Simulation summary

SCAN predicts that monoclinic ZnBa$_2$NSb in P2$_1$/m (remark: doubtful: it includes the strain energy of another functional's geometry) has an enthalpy of formation of -0.88 eV/atom.
DFT-r2SCAN gives monoclinic AlIn$_2$ in C2/c an enthalpy of formation of 0.09 eV/atom.
DFT-PBEsol gives tetragonal Co$_2$YSi$_2$ in I4/mmm an enthalpy of formation of -0.90 eV/atom.
DFT (LDA) gives In4AsSb3 in C2/m (remark: doubtful: it includes the strain energy of another functional's geometry) an enthalpy of formation of -0.02 eV/atom.
LAK predicts that monoclinic Pb$_2$Na$_2$S$_3$ in C2/m (remark: doubtful: it includes the strain energy of another functional's geometry) has an enthalpy of formation of -1.00 eV/atom.
DFT-r2SCAN predicts that C15 Cr$_2$Nb in Fd$\bar{3}$m has an enthalpy of formation of 0.15 eV/atom. When it is measured, the formation enthalpy is -20.9 kJ/mol, or -0.0722 eV/atom.
SevenNet-0 (machine-learned potential) gives cubic CaSr$_3$O$_4$ in Pm$\bar{3}$m an enthalpy of formation of -2.79 eV/atom.
PET-OMat-S (machine-learned potential) gives rhombohedral Pd$_2$Te$_3$ in R$\bar{3}$m an enthalpy of formation of -0.33 eV/atom.
DFT-PBEsol gives CaPd4Ga2Al in R-3m an enthalpy of formation of -0.74 eV/atom.
r²SCAN+SOC predicts that Y2PtAg in P4/mmm has an enthalpy of formation of -0.82 eV/atom.
DFT (LDA) gives a sheet of Sb3Se4 in R-3m (1 layer) an enthalpy of formation of -0.12 eV/atom.
DFT-r2SCAN gives Cd2ZnS2Se in Cmc21 an enthalpy of formation of -0.84 eV/atom.
PET-OMAD-S (machine-learned potential) predicts that hexagonal Ag$_6$La$_2$Sr in P6/mmm (remark: doubtful: it relaxed to a cell whose proportions differ from the given one's by over 8%) has an enthalpy of formation of -0.26 eV/atom.
DFT-HSE06 gives monoclinic SnPbSSe in P2$_1$/m an enthalpy of formation of -0.48 eV/atom.
DFT-PBEsol gives tetragonal CsO$_4$Br in I4$_1$/amd an enthalpy of formation of -0.51 eV/atom.
r²SCAN+rVV10 predicts that monoclinic SnPb$_4$Se$_5$ in C2/m has an enthalpy of formation of -0.63 eV/atom.